Simulation summary

## K<sub>2</sub>AuCoO<sub>4</sub> in Pm, no. 6, Mn substituting for Co (MnCo), 1 of 4 replaced
r2SCANh results
calculated largest spacing between adjacent energy levels near the Fermi level: 3.018 eV
calculated energy gap between occupied and unoccupied states: 3.018 eV
total magnetization of the cell: 10 μB
highest spin magnetic moment among all atomic sites: 3.352 μB